First-principles data

Q: What does r2SCAN+rVV10 shifted to the HSE06 gap give for NH$_4$B$_{11}$O$_{16}$(OH)$_2$ in C2/c?
A: The n (λ = 589 nm, E at 52° to a) is 1.48, the refractive index for 589 nm light polarised parallel to the b-axis is 1.51 and the n(589 nm) at 34° from c is 1.58.